Computed values

We ran DFT (LDA) on wurtzite cuprous iodide (+3% uniaxial deformation along [0001]) and found that its total energy per atom referenced to zero strain is 4.904 meV per atom and its axial stress under uniaxial loading (tensile positive) is 2.070 GPa. When KNa2Cl3 in Immm (+1% uniaxial strain along [100]) is calculated with DFT (LDA), the total energy per atom referenced to zero strain is 0.228 meV per atom and the axial stress under uniaxial loading (tensile positive) is 0.317 GPa. When Ti2CoCu in P4/mmm, no. 123 (biaxial ε_∥ = +2%, (100) plane) is calculated with EAM (force field), the total energy per atom referenced to zero strain is 1.797 meV per atom and the average in-plane stress (tensile positive) is 1.157 GPa. We ran rigid-ion Morse (force field) on MgZn4O5 in I-4m2, no. 119 (biaxial ε_∥ = +3%, (110) plane) and found that its total energy per atom referenced to zero strain is 4.036 meV per atom and its average in-plane stress (tensile positive) is 1.659 GPa. We ran DFT (LDA) on RbVMnO6 in Imma, no. 74 (under biaxial strain of +2.25% in the (100) plane, other dimensions fixed) (remark: doubtful) and found that its total energy per atom referenced to zero strain is 12.41 meV per atom. When SiGe2C in P-4m2, no. 115 (+1% uniaxial deformation along [100]) is calculated with PET-MAD-S 1.6 (machine-learned potential), the total energy per atom referenced to zero strain is 0.759 meV per atom and the axial stress under uniaxial loading (tensile positive) is 1.556 GPa. When Ba3Cd2As4 in C2/m, no. 12 (biaxial ε_∥ = +1%, (100) plane) is calculated with DFT (PBE), the total energy per atom referenced to zero strain is 1.467 meV per atom and the average in-plane stress (tensile positive) is 0.794 GPa. We ran SevenNet-l3i5 (machine-learned potential) on Si3CGe2 in Imm2, no. 44 (biaxial ε_∥ = +3%, (001) plane) (remark: doubtful: it relaxed to a cell whose proportions differ from the given one's by over 8%) and found that its total energy per atom referenced to zero strain is 11.12 meV per atom and its average in-plane stress (tensile positive) is 3.303 GPa. When rock-salt magnesium selenide (uniaxial strain ∥ [110]: +1.5%, transverse dimensions constant) is calculated with DFT (PBE), the total energy per atom referenced to zero strain is 1.652 meV per atom and the axial stress under uniaxial loading (tensile positive) is 1.660 GPa. We ran PBEsol+D3 on In2Ga2SSe3 in P3m1 (-1% uniaxial strain along [11-20]) and found that its total energy per atom referenced to zero strain is 0.535 meV per atom and its axial stress under uniaxial loading (tensile positive) is -0.704 GPa. When MoNbTi2O8 in C2/m, no. 12 (biaxial ε_∥ = -1%, (010) plane) is calculated with SevenNet-0 (machine-learned potential), the total energy per atom referenced to zero strain is 2.075 meV per atom and the average in-plane stress (tensile positive) is -2.891 GPa. When SnSi5C6 in P3m1, no. 156 (uniaxial strain ∥ [0001]: +4.5%, transverse dimensions constant) is calculated with GFN1-xTB (tight binding), the total energy per atom referenced to zero strain is 28.97 meV per atom and the axial stress under uniaxial loading (tensile positive) is 17.07 GPa. We ran DFT (PBEsol) on a 2D form of Mo2S3Te (ε_biax = -1.5% in plane) and found that its total energy per atom referenced to zero strain is 7.098 meV per atom and its mean in-plane 2D stress (positive = tensile) is -2.449 N/m. When In3GaN4 in Pm (+4.5% shear strain between [001] and [010]) is calculated with GFN1-xTB (tight binding), the total energy per atom referenced to zero strain is 3.646 meV per atom and the σ_shear is 1.611 GPa. We ran MACE-MPA-0 (machine-learned potential) on SiGe in P-6m2, no. 187 (biaxial ε_∥ = -0.5%, (10-10) plane) and found that its total energy per atom referenced to zero strain is 0.570 meV per atom and its average in-plane stress (tensile positive) is -0.851 GPa. We ran DFT (PBE) on HfMoO5 in C2/m (-0.8% uniaxial strain along [100]) and found that its total energy per atom referenced to zero strain is 0.520 meV per atom and its axial stress under uniaxial loading (tensile positive) is -1.319 GPa. When CsKTeCl6 in F-43m (-2% uniaxial strain along [110]) is calculated with DFT (PBE), the total energy per atom referenced to zero strain is 1.001 meV per atom and the axial stress under uniaxial loading (tensile positive) is -0.313 GPa. We ran DFT (PBEsol) on CdHgSeTe in R3m, no. 160 (-1% uniaxial deformation along [0001]) and found that its total energy per atom referenced to zero strain is 0.557 meV per atom and its axial stress under uniaxial loading (tensile positive) is -0.541 GPa. When WMoS3Se in P3m1, no. 156 (biaxial ε_∥ = -1.5%, (0001) plane) is calculated with GFN1-xTB (tight binding) (remark: doubtful: it relaxed to a cell whose proportions differ from the given one's by over 8%), the total energy per atom referenced to zero strain is 5.189 meV per atom and the average in-plane stress (tensile positive) is -3.213 GPa. When TaNb2C3 in Immm (+2% biaxial strain in the (001) plane, other dimensions held) is calculated with PET-OMAD-S (machine-learned potential), the total energy per atom referenced to zero strain is 17.51 meV per atom and the average in-plane stress (tensile positive) is 12.17 GPa. We ran PET-OMAD-S (machine-learned potential) on Pb7Bi4Se13 in C2/m (-0.5% uniaxial strain along [100]) and found that its total energy per atom referenced to zero strain is 0.077 meV per atom and its axial stress under uniaxial loading (tensile positive) is -0.171 GPa. We ran DFT (r2SCAN) on a 2D form of Hf3TiS8 (ε_biax = -1% in plane) and found that its total energy per atom referenced to zero strain is 2.466 meV per atom and its mean in-plane 2D stress (positive = tensile) is -1.081 N/m. When LaScTa2O8 in Cm, no. 8 (uniaxial strain ∥ [100]: +2%, transverse dimensions constant) is calculated with MACE-MPA-0 (machine-learned potential), the total energy per atom referenced to zero strain is 2.035 meV per atom and the axial stress under uniaxial loading (tensile positive) is 2.336 GPa. When Cs2Zn2Cl3Br3 in P-6m2 (+2.4% biaxial strain in the (10-10) plane) is calculated with PET-OMat-S (machine-learned potential), the total energy per atom referenced to zero strain is 3.462 meV per atom and the average in-plane stress (tensile positive) is 0.693 GPa. When bütschliite K2CaC2O6 (biaxial ε_∥ = -2%, (10-10) plane) is calculated with DFT (PBEsol), the total energy per atom referenced to zero strain is 3.921 meV per atom and the average in-plane stress (tensile positive) is -2.088 GPa. When TiO2 (titania) in P3_221, no. 154 (biaxial ε_∥ = +2.4%, (0001) plane) is calculated with HSE03 (remark: doubtful: it includes the strain energy of another functional's geometry), the total energy per atom referenced to zero strain is 8.171 meV per atom. When Co2PAs2Cl in P21 (+1.2% shear strain between [001] and [010]) is calculated with DFT (PBEsol), the total energy per atom referenced to zero strain is 0.444 meV per atom and the σ_shear is 0.810 GPa. We ran DFT (LDA) on AlBNP in P-6m2, no. 187 (-3% uniaxial deformation along [11-20]) and found that its total energy per atom referenced to zero strain is 15.91 meV per atom and its axial stress under uniaxial loading (tensile positive) is -12.15 GPa. When a 2D form of Ti2Se3S (ε_biax = +3% in plane) is calculated with PET-MAD-S 1.6+D3(BJ) (machine-learned potential), the total energy per atom referenced to zero strain is 17.72 meV per atom and the mean in-plane 2D stress (positive = tensile) is 2.594 N/m. When WMo3Te8 in Pmm2, no. 25 (+2% uniaxial deformation along [001]) is calculated with rev-vdW-DF2, the total energy per atom referenced to zero strain is 3.511 meV per atom and the axial stress under uniaxial loading (tensile positive) is 2.240 GPa. We ran CHGNet 0.3.0 (machine-learned potential) on Zn5SSe2Te2 in Imm2, no. 44 (uniaxial strain ∥ [100]: -2.4%, transverse dimensions constant) and found that its total energy per atom referenced to zero strain is 2.622 meV per atom and its axial stress under uniaxial loading (tensile positive) is -1.396 GPa. We ran PBE+D3(BJ) on Sb2Te3 in R-3m (+2% biaxial strain in the (0001) plane, other dimensions held) and found that its total energy per atom referenced to zero strain is 7.524 meV per atom and its average in-plane stress (tensile positive) is 1.858 GPa.